Computed values

CuAu₅Al₄ (Immm, orthorhombic) was studied in r2SCAN, where its permittivity at 633 nm (ε1) equals -8.7 and its permittivity at 633 nm (ε2) equals 20. Within r2SCAN, Cu6Au (R-3m) is found to have a permittivity at 633 nm (ε1) of -12 and a permittivity at 633 nm (ε2) of 7.6. CeMgGa (P6̄2m, hexagonal) was studied in r2SCAN, where its permittivity at 633 nm (ε1) equals -5.3 and its permittivity at 633 nm (ε2) equals 27. Within r2SCAN, Ni₄AuS₈ (F4̄3m, cubic) is found to have a permittivity at 633 nm (ε1) of -0.31 and a permittivity at 633 nm (ε2) of 16. CoN₂Se₂ (C2/m, monoclinic) was studied in r2SCAN+rVV10, where its permittivity at 633 nm (ε1) equals 4.6 and its permittivity at 633 nm (ε2) equals 11. Within r2SCAN, Hf₃CuN (Cmcm, orthorhombic) is found to have a permittivity at 633 nm (ε1) of 1.3 and a permittivity at 633 nm (ε2) of 20. Within r2SCAN, Rh₃ZnGa₂ (P4/mmm, tetragonal) is found to have a permittivity at 633 nm (ε1) of 3.3 and a permittivity at 633 nm (ε2) of 18. Within r2SCAN, Pd₈GaSi₂ (C2/m, monoclinic) is found to have a permittivity at 633 nm (ε1) of -2.4 and a permittivity at 633 nm (ε2) of 18. BaPd₂In₃ (Cmcm, orthorhombic) was studied in r2SCAN, where its permittivity at 633 nm (ε1) equals -3.7 and its permittivity at 633 nm (ε2) equals 16. Within r2SCAN, Y₃IrAl₃GeSi (P6̄, hexagonal) is found to have a permittivity at 633 nm (ε1) of 12 and a permittivity at 633 nm (ε2) of 20. Within r2SCAN, ScNi₉Sb₂ (P4/mmm, tetragonal) is found to have a permittivity at 633 nm (ε1) of -8.6 and a permittivity at 633 nm (ε2) of 24. Within r2SCAN, ScPt2Ga (I4/mmm) is found to have a permittivity at 633 nm (ε1) of -1.1 and a permittivity at 633 nm (ε2) of 20.